First-principles data

crystal  symmetry  system  method  remark  result
trigonal CaYLi₂Sn₂  P3̄m1, No. 164  -  DFT (LDA)  -  electronic density of states near the Fermi level (within about 0.2 eV) 0.461 states/eV per atom
tetragonal TiMo₈  I4/mmm, No. 139  -  DFT (LDA)  -  electronic density of states near the Fermi level (within about 0.2 eV) 0.546 states/eV per atom
tetragonal V₄Mo₃Ni  P4/mmm, No. 123  -  DFT-PBEsol  -  electronic density of states near the Fermi level (within about 0.2 eV) 1.081 states/eV per atom; near-E_F spin polarization 5.71 %; highest spin moment of any atom 0.183 Bohr magnetons
SrMg2Au2Sn2  R-3m  -  DFT (r2SCAN)  -  electronic density of states near the Fermi level (within about 0.2 eV) 0.223 states/eV per atom
Pd7Al  P-1  -  MS-B86bl  -  electronic density of states near the Fermi level (within about 0.2 eV) 1.203 states/eV per atom
hexagonal TiPdGe  P6̄2m, No. 189  +2.4% uniaxial strain along [0001]  AM05  -  electronic density of states near the Fermi level (within about 0.2 eV) 0.595 states/eV per atom
TaNb2  Cmmm  -  DFT-PBEsol  -  electronic density of states near the Fermi level (within about 0.2 eV) 1.442 states/eV per atom
orthorhombic Hf₃NbCN₂  Imm2, No. 44  -  SOGGA11  -  electronic density of states near the Fermi level (within about 0.2 eV) 0.423 states/eV per atom
ScCu2GeP  I4mm  on the lattice of YCu2GeP  DFT (r2SCAN)  -  electronic density of states near the Fermi level (within about 0.2 eV) 0.486 states/eV per atom
WGe2  I4/mmm  +1.2% biaxial strain in the (001) plane  LAK  -  electronic density of states near the Fermi level (within about 0.2 eV) 0.143 states/eV per atom; strain-induced change in total energy 5.678 meV/atom; average of the two in-plane principal stresses (tension taken as positive) 4.831 GPa
cubic Nb₆NiCu  Pm3̄, No. 200  -  HISS+SOC  -  electronic density of states near the Fermi level (within about 0.2 eV) 0.987 states/eV per atom
tetragonal MnFe₄Al₃  P4/mmm, No. 123  -  DFT (LDA)  doubtful  electronic density of states near the Fermi level (within about 0.2 eV) 0.925 states/eV per atom; near-E_F spin polarization 57.95 %; isotropic shear modulus μ (Hill approximation) 127.1 GPa; Young's modulus (Voigt–Reuss–Hill average) 319.7 GPa; elastic constant C11 330.9 GPa; elastic constant C12 163.1 GPa
Sc3CoIn2  P4/mmm  at 15 GPa  PBEsol+SOC  -  electronic density of states near the Fermi level (within about 0.2 eV) 0.584 states/eV per atom; maximum absolute m_orb over all atomic sites 0.021 Bohr magnetons
orthorhombic Cd₂Pb₂SeTe₃  Fmm2, No. 42  on the lattice of Cd2Hg2SeTe3  DFT-PBEsol  -  electronic density of states near the Fermi level (within about 0.2 eV) 0.259 states/eV per atom
trigonal LaAl₂Si₂  P3̄m1, No. 164  -  optB88-vdW  -  electronic density of states near the Fermi level (within about 0.2 eV) 0.404 states/eV per atom
YSi2  P6/mmm  +1% uniaxial strain along [0001]  DFT (LDA)  -  electronic density of states near the Fermi level (within about 0.2 eV) 0.575 states/eV per atom; average Fermi velocity 7.079 10⁵ m/s
rhombohedral CaPt₄In₂Sn  R3̄m, No. 166  -  BLYP  -  electronic density of states near the Fermi level (within about 0.2 eV) 0.380 states/eV per atom
monoclinic Ni₃PdSn₃  Cm, No. 8  -  optPBE-vdW  -  electronic density of states near the Fermi level (within about 0.2 eV) 0.594 states/eV per atom
monoclinic Pb₂SnZnTe₄  C2/m, No. 12  -  SOGGA  -  electronic density of states near the Fermi level (within about 0.2 eV) 0.119 states/eV per atom
tetragonal Ti₂RuSi₂  P4/mbm, No. 127  -2.4% uniaxial strain along [100], other dimensions held  HLE17  -  electronic density of states near the Fermi level (within about 0.2 eV) 0.623 states/eV per atom
tetragonal TiAu₄  I4/m, No. 87  +1% uniaxial strain along [100]  hybrid DFT (HSE06)  -  electronic density of states near the Fermi level (within about 0.2 eV) 0.317 states/eV per atom; strain-induced change in total energy 0.368 meV/atom; uniaxial stress σ (positive in tension) 0.800 GPa
NbNiSi3  Cmmm  +0.8% uniaxial strain along [001]  hybrid DFT (HSE06)  -  electronic density of states near the Fermi level (within about 0.2 eV) 0.400 states/eV per atom; strain-induced change in total energy 0.610 meV/atom; uniaxial stress σ (positive in tension) 1.804 GPa
tetragonal tungsten mononitride (WN)  I4₁md, No. 109  -  hybrid DFT (HSE06)  -  electronic density of states near the Fermi level (within about 0.2 eV) 0.293 states/eV per atom; average Fermi velocity 7.226 10⁵ m/s
tetragonal TiNbPd₈  P4/m, No. 83  -  HISS  -  electronic density of states near the Fermi level (within about 0.2 eV) 0.594 states/eV per atom